Computed values

We ran DFT (PBEsol) on cubic SiC (#216) (under (111)[-1-12] shear, all other stress components relaxed) (remark: not checked against measurements) and found that its engineering shear strain γ at the ideal shear strength is 29.8 %.